DFT results

According to AFQMC on cohesion (against r2SCAN), SrAlSiH (P3m1) has an AFQMC correction to the cohesive energy of -0.04 eV atom⁻¹.
At the AFQMC on cohesion (against r2SCAN) level, Li₂SrCaN₂ (P4̄m2) shows an AFQMC correction to the cohesive energy of -0.08 eV atom⁻¹.
According to AFQMC on cohesion (against r2SCAN), LiHF₂ (lithium bifluoride) (R3̄m) has an AFQMC correction to the cohesive energy of 0.03 eV atom⁻¹.
At the AFQMC on cohesion (against r2SCAN) level, RbTlO₂ (R3̄m) shows an AFQMC correction to the cohesive energy of 0.08 eV atom⁻¹.